Computed values

Lu2ZnC (P63/mmc) was studied in r2SCAN meta-GGA, where its volume per atom equals 19.2 Å3/atom.
Within PET-OMat-S (machine-learned potential), TlAgCd2F4Cl2 (I4mm) (at a pressure of 1 GPa) (remark: doubtful: it relaxed to a cell whose proportions differ from the given one's by over 8%) is found to have a volume per atom of 21.4 Å3/atom.
Ca6MgCd3In2 (I4mm) was studied in SevenNet-l3i5 (machine-learned potential), where its volume per atom equals 29.1 Å3/atom.
In4NAs3 (Amm2) (-1.5% (001) biaxial strain) was studied in DFT (PBEsol), where its volume per atom equals 24.3 Å3/atom.